rhombohedral Rh3In4 (R-3m, rhombohedral), (10-11) facet, 11.5 Å thick layer; r²SCAN; specific surface energy: 1.39 J m-2
CaCo4Sn6 (I-42m), (001) surface, 4.6 Å film; PET-OMat-S (machine-learned potential); specific surface energy: 1.02 J m-2
Hf3Zr3GaSb2 (P-62m), (10-10) surface, 19.5 Å film; GGA-PBEsol; specific surface energy: 1.85 J m-2
Ni2AgAl3 (P4/mmm), (110) surface, 10.2 Å film; GGA-PBEsol; specific surface energy: 1.52 J m-2
tetragonal germanium ditelluride (I-42d, tetragonal), (110) facet, 10.3 Å thick layer; LDA (remark: doubtful: it includes the strain energy of another functional's geometry); specific surface energy: 0.44 J m-2
tetragonal Ru4AuAl5 (P4/mmm, tetragonal), (101) facet, 8.9 Å thick layer; r²SCAN; specific surface energy: 2.50 J m-2
orthorhombic SrSn4 (Cmcm, orthorhombic), (110) facet, 9.1 Å thick layer; PET-MAD-S 1.6 (machine-learned potential); specific surface energy: 0.50 J m-2
hexagonal TaMo3C2N2 (P-6m2, hexagonal), (11-20) facet, 7.2 Å thick layer; HSE (remark: doubtful: it includes the strain energy of another functional's geometry); specific surface energy: 3.23 J m-2